NbSi2 in P6_222, interstitial C (C_i), most favorable position, C 4-fold coordinated by Si by r2SCAN → minimum C-Si distance 2.00 Å, shortest distance from C to any Si site of the undistorted host lattice 1.71 Å
reaction Ti(N(CH3)2)3Cp(g) + 1/3 Si3H8(g) → TiSi(s) + 3 CH3NCH2(g) + 5/2 C2H4(g) + 1/3 H2(g) by RPBE//rev-vdW-DF2 (remark: this method missed its lab check, putting depositions too far uphill) → reaction energy (electronic) 2.64 eV, Gibbs reaction energy at 200 °C, all gases at 1 bar each -0.94 eV, Gibbs reaction energy at 300 °C, all gases at 1 bar each -1.63 eV, Gibbs reaction energy at 400 °C, all gases at 1 bar each -2.32 eV
O vacancy near the interface of a SiO2 layer on the polar faces of GaN, 6.1 Å into the amorphous SiO2 from interface 1, the Ga face, (0001), of GaN against SiO2, total charge 0, reaction: Si-Si + a free H atom → Si• + H-Si, or a bridge of H by HISS (remark: one path at one site in one model; not checked against measurements) → TS energy vs. the neutral site alone plus a free H atom 0.07 eV, final-state energy vs. neutral site plus a gas-phase H atom -2.18 eV
cubic CdTe, Ni at the Cd position (Ni_Cd), net magnetization 2 μB (q = 0), 1 μB (q = -1) by r2SCAN (remark: from an extrapolated curve; such barriers missed their lab check, and real ones can be far lower) → classical barrier for hole capture at charge state -1 (configuration-coordinate diagram) 1.19 eV
Ni3Si in Pm-3m, interstitial Li (Li_i) by r2SCAN → q_Bader(Li) 0.77 e, atomic magnetic moment of lithium 0 μB, relaxation volume ΔV_rel 13.8 Å³, minimum Li-Ni distance 1.88 Å, minimum Li-Si distance 2.15 Å
monoclinic ZrO2 in P21/c, C on O's site next to Hf on Zr's site, charge -1, spin 1/2, on the O site with 4 Zr at a mean 2.21 Å, about C1 symmetry, nucleus: Zr with 6 O at 2.05 to 2.31 Å and 1 C at 2.27 Å, 2.27 Å from the atom with the most spin by PBEsol on HSE06 geometries (remark: this charge is never the stable one; the isotropic part lacks core polarization) → ⁹¹Zr dipolar hyperfine term T (A∥ = a_iso + 2T) -17.9 MHz
F-43m SiGe containing 7.3×10²⁰ cm⁻³ of O_Ge defects (3.12% of Ge sites), ordered alloy, periodic array of neutral dopants, at the undoped r2SCAN lattice, site symmetry mm2, no spin-orbit coupling by HSE06 on r²SCAN geometries (remark: not checked against measurements) → height of the L valley above the bottom of the conduction band in the pure host 0.427 eV, change with doping in the height of the L valley above the conduction band edge 0.080 eV
Ni(CH2CHCH2)Cp adsorbed on Ni-terminated δ-Ni2Si(100) (axes b < a < c) precovered with 2.9 N(CH3)2 per nm², 1.05 nm² cell by r²SCAN+rVV10//rev-vdW-DF2 (remark: the same calculation in rev-vdW-DF2 missed its lab check on clean surfaces) → E_form referenced to the isolated gas-phase Ni(allyl)Cp molecule -1.60 eV
diamond cubic Si, interstitial Li neighboring a vacancy (Li_i–V_Si), charge +1, spin 1, about C3v symmetry, nucleus: Si with 4 Si at 2.35 to 2.36 Å, 5.78 Å from the atom with the most spin, mean of 6 alike by PBEsol on HSE06 geometries → local spin population from Voronoi analysis 0.016 electrons
wurtzite AlN in P63mc, interstitial N next to interstitial N, charge +2, Cs symmetry, local vibrational mode: the 2nd highest of 4, shared by the defect's N and N by r2SCAN → harmonic isotopic shift on replacing both ¹⁴N atoms of the defect with ¹⁵N -36.3 1/cm, harmonic mode shift Δν on ¹⁵N labelling of one ¹⁴N site 1.34 Å away from the defect N -7.5 1/cm
MoC in P-6m2, dissolved Pd, rich limits set by the pure elements or spontaneous vacancies, ignoring other compounds by PBEsol on r²SCAN geometries (remark: the same calculation in r2SCAN missed its lab check; this route is in doubt) → equilibrium activation energy for diffusion by the C vacancy mechanism, relative to its most stable site (Mo-rich limit) 7.10 eV, C-rich equilibrium activation enthalpy of diffusion via V_C, with its most stable site as the zero of energy 8.45 eV
V2N in P-31m, F trapped at a vacancy of N, lowest-energy N site, F coordinated to 6 V by r2SCAN → F vibrational energy ħω (lowest of three modes, frozen host lattice) 40 meV, ħω_2 of F in the frozen host (ω_1 ≤ ω_2 ≤ ω_3) 40 meV, highest vibrational mode energy ħω of F (host atoms fixed) 41 meV
Pt2Al3 in P-3m1, interstitial O (O_i), with one Pt atom displaced off-site by r2SCAN → O offset from the closest perfect-lattice Pt site 1.38 Å
Ru(0001), with a quarter layer of O in hcp hollows (2×2), band of the up-and-down vibration of H bonded to three Ru (one mode per cell) at the reacting site after the step RuCp2 → C10H9Ru* + H* (RuCp2 dissociates at a C-H bond of a ring), 1.0 nm² cell by rev-vdW-DF2 (remark: not checked against measurements; the product may have lower forms) → IR intensity per cell from the dynamic dipole normal to the surface 0.0 km/mol
InGaZnO4 (R3m) with [Zr_Zn] = 4.9×10²⁰ cm⁻³ (4% of all Zn sites), gallium and zinc occupying different crystal layers, neutral dopant superlattice, r2SCAN cell parameters of the undoped host, SOC excluded by LAK on r²SCAN geometries (remark: not checked against measurements) → height of the Fermi level above the conduction band bottom in the undoped crystal with the same free-electron density and a uniform neutralising background 1.109 eV
shorted FeCAP made of (001)-oriented Pca21 Hf0.5Zr0.5O2 and (100)-oriented, oxygen-terminated RuO2 electrodes, 8 cation planes thick, ordered alloy, rutile RuO2 strained to fit the film, abrupt single-domain model, polarization counted from cubic fluorite, with 1/2 N added for each outermost cation at its top interface, polarized away from the top interface by PBEsol on r²SCAN+rVV10 geometries (remark: not checked against measurements; sensitive to spin; sensitive to spin in the reference capacitor; the reference film became distorted at an interface) → top-interface CBO shift from the stoichiometric-interface value -0.29 eV